We ran N12 on the (10-10) surface of ThPtIn [P-62m] (13.0 Å film) and found that its density of states within about 0.2 eV of the Fermi level is 0.728 states/eV per atom. We ran LDA on the (101) surface of CaPd4Sn2 [I4/mcm] (5.8 Å film) and found that its density of states within about 0.2 eV of the Fermi level is 0.415 states/eV per atom. When the (11-20) surface plane of NbPtGe [P-6m2] (12.9 Å thin film) is calculated with PBEsol (remark: doubtful), the density of states within about 0.2 eV of the Fermi level is 0.673 states/eV per atom. We ran HSE06 on a slab cut parallel to the (110) plane of MgHfZrAg (about 9 Å thick, with gold in place of the outermost silver) and found that its density of states within about 0.2 eV of the Fermi level is 0.630 states/eV per atom. We ran HSE06 on the (001) surface of Ag4Al7 [C2/m] (19.7 Å film) and found that its density of states within about 0.2 eV of the Fermi level is 0.276 states/eV per atom. When a sheet of Ga2S2Te [R-3m] (2 layers) is calculated with r2SCAN+D4, the density of states within about 0.2 eV of the Fermi level is 0.218 states/eV per atom. When the (100) surface plane of V7W2Mo2 [C2/m] (16.2 Å thin film) is calculated with HSE06, the density of states within about 0.2 eV of the Fermi level is 0.737 states/eV per atom. When a slab cut parallel to the (110) plane of TiTaMoIr (thickness ≈ 9 Å) is calculated with r²SCAN, the density of states within about 0.2 eV of the Fermi level is 0.664 states/eV per atom. When the (100) surface plane of Ba2AuSe [Pmmn] (9.1 Å thin film) is calculated with SOGGA, the density of states within about 0.2 eV of the Fermi level is 0.594 states/eV per atom. We ran HSE03 on IrRh4Al5 [P4/mmm] and found that its density of states within about 0.2 eV of the Fermi level is 0.173 states/eV per atom. When the (100) surface of HfPdCuSi2 [I-4m2] (5.6 Å film) is calculated with HSE12s, the density of states within about 0.2 eV of the Fermi level is 0.519 states/eV per atom. We ran PBEsol on the (110) surface plane of HfPdCuIn [F-43m] (11.3 Å thin film) and found that its density of states within about 0.2 eV of the Fermi level is 0.570 states/eV per atom. We ran r2SCAN+rVV10 on a nanosheet of Sn2Se3 (tin sesquiselenide) [P-3m1] (1 monolayer) and found that its density of states within about 0.2 eV of the Fermi level is 0.313 states/eV per atom. When the (010) surface of Sc3RhCo2Ge3 [Amm2] (11.0 Å film) is calculated with HISS, the density of states within about 0.2 eV of the Fermi level is 0.323 states/eV per atom. We ran BEEF-vdW on the (101) surface plane of Hf4CuGa [P4/mcc] (8.1 Å thin film) and found that its density of states within about 0.2 eV of the Fermi level is 1.020 states/eV per atom. We ran PBEsol on the (10-10) surface plane of SrMgAu2Ga2 [P-3m1] (11.6 Å thin film) (remark: doubtful) and found that its density of states within about 0.2 eV of the Fermi level is 0.517 states/eV per atom. We ran r²SCAN on a slab cut parallel to the (001) plane of RhPtPd4 (thickness ≈ 13 Å, indices referred to the ordered cell) and found that its density of states within about 0.2 eV of the Fermi level is 2.064 states/eV per atom. We ran MVS on the (001) surface plane of LaCuGe2 [Cmcm] (8.4 Å thin film) and found that its density of states within about 0.2 eV of the Fermi level is 0.379 states/eV per atom. We ran PBEsol+D3(BJ) on the (11-20) surface of hcp Au [P63/mmc] (8.6 Å film) (remark: doubtful) and found that its density of states within about 0.2 eV of the Fermi level is 0.229 states/eV per atom. We ran r2SCAN+SOC on the (100) surface plane of BaAuAl2Ge [I4mm] (11.1 Å thin film) and found that its density of states within about 0.2 eV of the Fermi level is 0.370 states/eV per atom. When the (110) surface plane of La5PtZn4 [P4/mmm] (7.8 Å thin film) is calculated with r2SCAN+SOC, the density of states within about 0.2 eV of the Fermi level is 0.823 states/eV per atom. We ran PBEsol on the (010) surface of VNi2Ge [P21/m] (7.6 Å film) and found that its density of states within about 0.2 eV of the Fermi level is 0.804 states/eV per atom. We ran EV93 on the (100) surface of ErPdAsP [P4/nmm] (3.9 Å film) (remark: doubtful) and found that its density of states within about 0.2 eV of the Fermi level is 1.721 states/eV per atom. We ran HISS on Pd5SnTe2 [I4/mmm] and found that its density of states within about 0.2 eV of the Fermi level is 0.313 states/eV per atom.